First-principles data

| formula | system | functional | remark | NQCC C_Q for ¹⁷O [MHz] |
|---|---|---|---|---|
| amorphous multicomponent oxide with In, Ga and Zn cations in a mole ratio of 1:4:1 | O atom (bonded to 1 In and 3 Ga; to 1 In and 2 Ga without the defect; 2.75 Å from the defect) at interstitial H (charge -1; as a hydroxyl; nearest metals Ga at 2.4 Å, Ga at 2.4 Å, Ga at 2.5 Å, In at 2.7 Å and In at 2.9 Å) | HSE06 on r2SCAN geometries | such values missed their lab check; a learned potential made the glass; metals trap two of the electrons, and in HSE06 such forms are almost never as stable as charge +1; includes a lasting rearrangement of the glass | 3.12 |